{"compound": "D0a NbPt3", "method": "r2SCAN", "average phonon frequency of the Nb atoms [cm-1]": 175, "average phonon frequency of the Pt atoms [cm-1]": 118}
{"compound": "InGeWO6", "space_group": "P4_2nm, tetragonal", "system": "absolute temperature 300 K", "method": "r2SCAN+U", "frequency at which the normalised accumulated lattice thermal conductivity reaches 50% [cm-1]": 76, "frequency at which the normalised accumulated lattice thermal conductivity reaches 90% [cm-1]": 188}